Calculated properties

At the vdW-DF2 level, Hf(OEt)4 adsorbed on W(110), with half a layer of O in threefold hollows (2×1) (coverage 0.59 per nm², intact) (remark: not checked against measurements; counts from the monomer, though the vapour can be largely dimers) shows an adsorption energy, negative when adsorption is favourable of -1.87 eV.